First-principles data

## W<sub>5</sub>Si<sub>3</sub>(110)/CaNb<sub>2</sub>O<sub>4</sub>(011) junction
r2SCAN+rVV10 results
remark: this method failed a lab check: work of separation
ideal work of separation (W<sub>sep</sub>): 2.61 J/m2

## smithsonite (ZnCO<sub>3</sub>) [R-3c]
DD-RSH-CAM with spin-orbit coupling results
calculated lowest direct band-to-band transition energy minus band gap in DD-RSH-CAM: 0.86 eV

## La on a GaP(100) substrate
r²SCAN results
interfacial energy γ: -3.21 J/m2

## InAs<sub>1−x</sub>Sb<sub>x</sub> (x = 0.3125)/InAs<sub>0.125</sub>P<sub>0.5625</sub>Sb<sub>0.3125</sub> heterostructure, (001) orientation, at the in-plane lattice constant of GaSb
HSE06 + SOC results
remark: a layer has next to no gap
CBM of the second layer relative to the first layer: 0.220 eV
VBM of the first layer relative to the second layer: 0.219 eV

## Fm-3m Ag(100) on P21/m ZrSe3(001)
r2SCAN+rVV10 results
minimum distance across the interface d<sub>min</sub>: 2.62 angstrom
dipole potential step across the interface: -0.680 eV

## Al(100) on ThOSe(001)
r2SCAN+rVV10 with HSE06 band edges results
remark: this method failed a lab check: a barrier's change between two metals on one substrate
electron Schottky barrier: -0.264 eV
hole Schottky barrier: 1.57 eV

## CH/WTe<sub>2</sub> vdW heterojunction
r2SCAN+rVV10 with HSE06 band edges results
remark: this method failed a lab check: barrier for holes
VBM of the bottom layer relative to the top layer: 0.694 eV

## Co<sub>3</sub>Ni [P6<sub>3</sub>/mmc]
r²SCAN results
area of the smallest cell lattice-matched to germanium (001) to within 2%: 80 Å²
misfit strain for the best simple lattice match to Ge(001): 6.4 %

## a-HfO<sub>2</sub>–Ca<sub>3</sub>V interface
r²SCAN results
remark: a learned potential made the glass
work function of the separated electrode: 2.90 eV

## Fd-3m Ge(110) on F-43m ErNiSb(110), fit 2
r2SCAN+rVV10 results
ideal work of separation (W<sub>sep</sub>): 1.92 J/m2
minimum distance across the interface d<sub>min</sub>: 2.35 angstrom

## BaTe2O6 [Cmcm]
HSE06 results
calculated band-gap energy: 3.33 eV

## AuSn<sub>4</sub>(001) on cubic C(111)
r2SCAN+rVV10 with HSE06 band edges results
remark: this method failed a lab check: a barrier's change between two metals on one substrate
electron Schottky barrier: 4.35 eV
hole Schottky barrier: 0.957 eV

## TaNi<sub>2</sub>(001) on t-ZrO<sub>2</sub>(001)
r2SCAN+rVV10 with HSE06 band edges results
remark: this method failed a lab check: a barrier's change between two metals on one substrate
electron Schottky barrier: 1.48 eV
hole Schottky barrier: 4.21 eV

## RbBr(100)/BaSe(100) junction
r2SCAN+rVV10 results
ideal work of separation (W<sub>sep</sub>): 0.524 J/m2
minimum distance across the interface d<sub>min</sub>: 3.39 angstrom
dipole potential step across the interface: -0.675 eV

## V<sub>3</sub>Ge(111)/Bi<sub>2</sub>O<sub>2</sub>Te(112) junction
r2SCAN+rVV10 results
minimum distance across the interface d<sub>min</sub>: 1.77 angstrom
dipole potential step across the interface: 0.0651 eV

## Ta<sub>2</sub>Se(001) on HgCdTe<sub>2</sub>(001) [zincblende (100)]
r2SCAN+rVV10 with HSE06 band edges results
remark: this method failed a lab check: a barrier's change between two metals on one substrate
electron Schottky barrier: -0.450 eV
hole Schottky barrier: 0.883 eV